DFT results

[r²SCAN+U] TiV19O20 (P-1): shear modulus of elasticity = 94 GPa, Young's modulus = 241 GPa
[r²SCAN] monoclinic LiSrCaMg₂AlN₄ (P2₁/m): calculated band gap = 2.63 eV
[r²SCAN] triclinic Ta₂NbSb₅O₁₆ (P1̄): mean atomic volume = 13.5 Å3/atom
[HSE] triclinic Li₂Mg₅Ga₄Te₁₂ (P1): calculated direct band gap = 2.33 eV, calculated electronic band gap Eg with SOC included = 2.08 eV
[optB86b-vdW] 1T-PtS₂: total magnetic moment per atom = 0.00 μ_B/atom
[HSE] trigonal PoTe₂ (P3̄m1): calculated direct band gap = 0.77 eV
[r²SCAN] tetragonal CoPdPt₂(111) surface (P4/mmm), slab: large: DFT-r2SCAN adsorption energy of atomic oxygen = 0.65 eV
[r²SCAN+U] Lu6FeV5O24 (I-4m2): theoretical density = 6.32 g/cm^3, decomposition energy ΔEd (compound minus competing phases) = 38 meV/atom
[r²SCAN] tetragonal W₂Si(110) surface (P4₂/mnm): specific surface energy = 2.27 J/m^2
[r²SCAN+rVV10] cubic CaPbS₂(100) surface (Fd3̄m): specific surface energy = 0.49 J/m^2
[r²SCAN] LiRh3Ga2 (P-3m1), neutral Li vacancy, Li-rich: E_f = 2.03 eV
[r²SCAN] tetragonal Ir₂ReO₆(111) surface (P4₂/mnm): specific surface energy = 1.83 J/m^2